At the r2SCAN meta-GGA level, phosphorus at an interstitial site in cubic Dy2O3 shows a distance from the P atom to its nearest neighbour, O (charge +5) of 1.55 Å, a distance from the P atom to its nearest neighbour, O (charge +3) of 1.61 Å, a distance from the P atom to its nearest neighbour, O (charge +1) of 1.68 Å and a distance from the P atom to its nearest neighbour, Dy (charge -3) of 2.47 Å.